Simulation summary

With r²SCAN on HSE06 geometries, we obtain for Ba_Zr in monoclinic zirconium dioxide (space group P2₁/c) (charge -1, spin 1/2, about C1 symmetry, nucleus: Ba with 8 O at 2.39 to 3.28 Å, part of the defect, 4.45 Å from the atom with the most spin) (remark: this charge is never the stable one) a ¹³⁷Ba quadrupole coupling constant CQ of -116 MHz and a spin density integrated over the atom's Voronoi cell of 0.024 electrons.